DFT results

Crystal	Space group	System	Functional	Remark	Ideal shear strength (estimated at the r2SCAN peak strain) [GPa]
germanium	Fd-3m, No. 227	ordered alloy with Be on 1 of 16 Ge sites, neutral Ge15Be cell of symmetry F-43m, in shear on (111) along [11-2], other stresses relaxed	HSE06 on r²SCAN geometries	not checked against measurements; a rough estimate, from a coarse k-mesh; earlier instabilities weren't tested	6.17